{"formula": "Co(CO3)(O2)", "sg": "P1", "xc": "r2SCAN+U+rVV10", "Co 3d PDOS per atom integrated over occupied states": 7.2, "barycentre of the filled part of the Co 3d band referenced to the valence band edge Ev [eV]": -2.60, "C 2p PDOS per atom integrated over occupied states": 1.4, "barycentre of the filled part of the C 2p band referenced to the valence band edge Ev [eV]": -6.50, "O 2p PDOS per atom integrated over occupied states": 4.4, "barycentre of the filled part of the O 2p band referenced to the valence band edge Ev [eV]": -4.39}
{"formula": "Sr2AuAl", "sg": "P21/m", "xc": "DFT-r2SCAN", "EFG Vzz (Au) [×10²¹ V/m²]": -23.3, "asymmetry parameter of the electric field gradient at Au": 0.06, "modulus of the gold nuclear quadrupole coupling e²Qq/h [MHz]": 308, "highest pure quadrupole resonance frequency of gold [MHz]": 154}
{"formula": "LaIrAuSn2", "sg": "P4/nmm", "case": "197Au Mössbauer spectrum", "xc": "DFT-r2SCAN", "Mössbauer quadrupole splitting of gold [mm/s]": -0.88, "EFG Vzz (Au) [×10²¹ V/m²]": -8.31, "asymmetry parameter of the electric field gradient at Au": 0.00}
{"formula": "HfTi4Os", "sg": "C2/m", "case": "189Os Mössbauer effect", "xc": "DFT-r2SCAN", "e²qQ for Os [mm/s]": -5.69, "EFG Vzz (Os) [×10²¹ V/m²]": -7.99, "asymmetry parameter of the electric field gradient at Os": 0.44}
{"formula": "Sc5Ir4Pd", "sg": "P4/mmm", "xc": "DFT-r2SCAN", "EFG Vzz (Pd) [×10²¹ V/m²]": -0.55, "modulus of the palladium nuclear quadrupole coupling e²Qq/h [MHz]": 8.83, "highest pure quadrupole resonance frequency of palladium [MHz]": 2.65}
{"formula": "AgPdTeO6", "sg": "P-31c", "xc": "DFT-HSE06", "largest magnitude of the magnetisation integrated over one Ag-centred atomic sphere [μB]": 0.58, "largest magnitude of the magnetisation integrated over one O-centred atomic sphere [μB]": 0.12}
{"formula": "In12Ga4Ir2O15", "sg": "Pnn2", "xc": "DFT-r2SCAN", "EFG Vzz (Ir) [×10²¹ V/m²]": -7.09, "asymmetry parameter of the electric field gradient at Ir": 0.97, "modulus of the iridium nuclear quadrupole coupling e²Qq/h [MHz]": 140, "highest pure quadrupole resonance frequency of iridium [MHz]": 80.1}
{"formula": "LiBa2Pb6", "sg": "Fm-3m", "xc": "DFT-r2SCAN", "N(EF) including spin-orbit coupling [per eV per atom]": 0.42}